DFT results

ordered WSe1.25Te0.75 (space group P3m1), uniaxial [1-100] strain of +3%, laterally clamped; r2SCAN+rVV10; strain energy Es: 10.53 meV/atom; σ_uniaxial (tensile > 0): 4.854 GPa
FrAgCu2Se2 (space group C2/m), (010) in-plane biaxial strain of +2%; DFT-PBEsol; strain energy Es: 2.342 meV/atom; mean biaxial stress (tension positive): 0.583 GPa
Nb5Fe (space group P4/mmm), (001) in-plane biaxial strain of +1.6%; MEAM (force field); strain energy Es: 5.379 meV/atom; mean biaxial stress (tension positive): 3.121 GPa
BaMg5P4 (space group P-3m1), uniaxially strained by +1.5% along [1-100]; MACE-MPA-0 (machine-learned potential); strain energy Es: 0.645 meV/atom; σ_uniaxial (tensile > 0): 0.631 GPa
NaCuC2 (space group P4/mmm), uniaxial [100] strain of +1%, laterally clamped; rev-vdW-DF2; strain energy Es: 0.137 meV/atom; σ_uniaxial (tensile > 0): 0.427 GPa
In2Ga2As3Sb (space group P3m1), uniaxial [1-100] strain of +1.6%, laterally clamped; r2SCAN+D3(BJ)+SOC; strain energy Es: 2.120 meV/atom; σ_uniaxial (tensile > 0): 1.560 GPa
indium tantalate (space group C2/m), uniaxially strained by -0.75% along [010]; DFT-r2SCAN; strain energy Es: 0.588 meV/atom; σ_uniaxial (tensile > 0): -1.767 GPa
K2Li2SeTe (space group P4mm), uniaxially strained by -2.4% along [110]; PET-OMat-S (machine-learned potential); strain energy Es: 1.989 meV/atom; σ_uniaxial (tensile > 0): -0.966 GPa
RbK5P2 (space group P3m1), -1.5% biaxial strain in the (0001) plane; DFT-PBEsol; strain energy Es: 1.929 meV/atom; mean biaxial stress (tension positive): -0.608 GPa
SnGe5S2Te4 (space group Cm), uniaxially strained by +1% along [100]; PET-MAD-S 1.6 (machine-learned potential); strain energy Es: 0.526 meV/atom; σ_uniaxial (tensile > 0): 0.441 GPa
ordered Hf1.5Ti0.5Rh (space group P4mm), (001) in-plane biaxial strain of -0.75%; PET-OMAD-S (machine-learned potential); strain energy Es: 1.130 meV/atom; mean biaxial stress (tension positive): -1.362 GPa
α-Bi2SeO5, (001) in-plane biaxial strain of +1.5%; rVV10; strain energy Es: 1.935 meV/atom; mean biaxial stress (tension positive): 1.208 GPa
Sc2GeSb2Te7 (space group P-3m1), (0001) in-plane biaxial strain of -1%; rVV10; strain energy Es: 1.483 meV/atom; mean biaxial stress (tension positive): -0.751 GPa
PNO (space group I212121), +1.6% uniaxial strain along [100]; r2SCAN+D4; strain energy Es: 0.993 meV/atom; σ_uniaxial (tensile > 0): 1.629 GPa
orthorhombic bismuth metasilicate (space group Cmc21), uniaxially strained by -3% along [100]; PET-OMAD-S+D3(BJ) (machine-learned potential); strain energy Es: 3.567 meV/atom; σ_uniaxial (tensile > 0): -2.667 GPa
barium zincate (space group Cmcm), (001) in-plane biaxial strain of -1%; WC; strain energy Es: 2.497 meV/atom; mean biaxial stress (tension positive): -2.520 GPa
ScGaAl2N4 (space group P3m1), uniaxially strained by -1% along [0001]; DFT-PBEsol; strain energy Es: 0.915 meV/atom; σ_uniaxial (tensile > 0): -2.312 GPa
3R-silver indium oxide, uniaxially strained by -2.4% along [1-100]; optB86b-vdW; strain energy Es: 3.705 meV/atom; σ_uniaxial (tensile > 0): -3.096 GPa
Cs3TlF4 (space group R3m), (0001) in-plane biaxial strain of +1%; PET-MAD-S 1.6 (machine-learned potential); strain energy Es: 0.472 meV/atom; mean biaxial stress (tension positive): 0.286 GPa
MgZrZn (space group P4/nmm), +2.4% biaxial strain in the (001) plane; PET-MAD-S 1.6 (machine-learned potential); strain energy Es: 5.112 meV/atom; mean biaxial stress (tension positive): 1.679 GPa
SeTe2 (space group P1), (001) in-plane biaxial strain of +0.5%; rVV10; strain energy Es: 0.372 meV/atom; mean biaxial stress (tension positive): 0.375 GPa
Ba2BiNbO6 (space group R-3), (0001) in-plane biaxial strain of -2%; MS1; strain energy Es: 9.199 meV/atom; mean biaxial stress (tension positive): -4.411 GPa
BaSrScNbO6 (space group Cm), +1% biaxial strain in the (001) plane; DFT-r2SCAN; strain energy Es: 2.577 meV/atom; mean biaxial stress (tension positive): 3.014 GPa
VIr2Zn (space group P4/mmm), (001) in-plane biaxial strain of +1%; PET-OMat-S (machine-learned potential); strain energy Es: 2.047 meV/atom; mean biaxial stress (tension positive): 2.137 GPa
r-BN (space group R3m), +1% uniaxial strain along [11-20]; rev-vdW-DF2; strain energy Es: 2.217 meV/atom; σ_uniaxial (tensile > 0): 8.230 GPa
L12 VIr3, uniaxially strained by +3% along [001]; SevenNet-l3i5 (machine-learned potential); strain energy Es: 11.02 meV/atom; σ_uniaxial (tensile > 0): 8.467 GPa
MgSc2Pd3 (space group P4/mmm), uniaxially strained by +2.4% along [110]; DFT-HSE06; strain energy Es: 4.356 meV/atom; σ_uniaxial (tensile > 0): 2.732 GPa
platinum monosulfide (space group P42/m), uniaxial [110] strain of -4.5%, laterally clamped; DFT-r2SCAN; strain energy Es: 28.27 meV/atom; σ_uniaxial (tensile > 0): -12.12 GPa
AgAlS2 (space group P3m1), -1.6% biaxial strain in the (11-20) plane; WC; strain energy Es: 5.334 meV/atom; mean biaxial stress (tension positive): -2.957 GPa
TeS (space group P1), (001) in-plane biaxial strain of -3%; optPBE-vdW; strain energy Es: 3.916 meV/atom; mean biaxial stress (tension positive): -0.695 GPa
NaAgHgGeSSe3 (space group P1), (010) in-plane biaxial strain of +2%; DFT-r2SCAN; strain energy Es: 1.935 meV/atom; mean biaxial stress (tension positive): 0.617 GPa
Na3Ag2AuF6 (space group C2/m), (001) in-plane biaxial strain of -1.6%; SevenNet-0 (machine-learned potential); strain energy Es: 1.120 meV/atom; mean biaxial stress (tension positive): -0.708 GPa